First-principles data

1. SrRuF₆ [P1̄]: r2SCAN (remark: without LO-TO splitting) ω_max(Γ) 620 1/cm
2. BaAl₂Te₄ [Cccm], conduction electrons: HSE06 + SOC (PF/τ)_max (300 K) 2.3 ×10¹⁰ W/(m K² s), (PF/τ)_max (600 K) 6.2 ×10¹⁰ W/(m K² s), (PF/τ)_max (900 K) 11 ×10¹⁰ W/(m K² s)
3. NaScGe2O6 [C2/c]: r2SCAN electronic dielectric constant 3.26, ionic contribution to the dielectric constant 6.08, refraction index 1.81, birefringence Δn 0.031, sub-gap reflectivity R 0.083, αe 12.7 Å³ per formula unit
4. HgBeSe₂ [Pna2₁]: r2SCAN (remark: signs depend on the cell's orientation) piezoelectric strain coefficient d15 5.6 pC/N, piezoelectric strain coefficient d24 6.1 pC/N, piezoelectric strain coefficient d31 1.3 pC/N, piezoelectric strain coefficient d32 1.4 pC/N, piezoelectric strain coefficient d33 -1.9 pC/N
5. monazite-type strontium selenate, conduction electrons: HSE06 + SOC Seebeck coefficient (1e+18 cm⁻³ doping, 300 K) -407 uV/K, Seebeck coefficient (1e+19 cm⁻³ doping, 300 K) -216 uV/K, Seebeck coefficient (1e+20 cm⁻³ doping, 300 K) -70 uV/K
6. Ag₂TeSe₂S [Cc]: r2SCAN refractive index n for polarisation along θ = 17° from z, φ = 0° from x 3.506, refractive index for light polarized along the b axis 3.713, refractive index n for polarisation along θ = 73° from z, φ = 180° from x 3.750
7. β-silver molybdate, conduction electrons: HSE06 + SOC (PF/τ)_max (300 K) 11 ×10¹⁰ W/(m K² s), (PF/τ)_max (600 K) 21 ×10¹⁰ W/(m K² s), (PF/τ)_max (900 K) 29 ×10¹⁰ W/(m K² s)
8. vacancy-ordered double perovskite Rb2ZrCl6 [Fm-3m]: r2SCAN+rVV10 one-dimensional r.m.s. amplitude of vibration of rubidium atoms at 298 K 0.181 Å, one-dimensional r.m.s. amplitude of vibration of zirconium atoms at 298 K 0.132 Å, one-dimensional r.m.s. amplitude of vibration of chlorine atoms at 298 K 0.179 Å